{"compound": "amorphous InGaZnO4 with a low mass density of 5.53 g cm⁻³", "system": "O atom (bonded to 2 In, 1 Ga and 1 Zn; 3.53 Å from the defect) at an O vacancy holding one H (charge -1; as H on metal; the missing O was bonded to 2 In and 1 Ga; nearest metals In at 1.4 Å, In at 2.1 Å, Ga at 2.7 Å, Ga at 3.2 Å and Zn at 3.2 Å)", "method": "HSE06 on r2SCAN geometries", "remark": "such values missed their lab check; a learned potential made the glass; it may ionize in a larger cell; metals trap two of the electrons, and in HSE06 such forms are almost never as stable as charge +1", "¹⁷O NMR quadrupolar coupling parameter C_Q [MHz]": -3.02}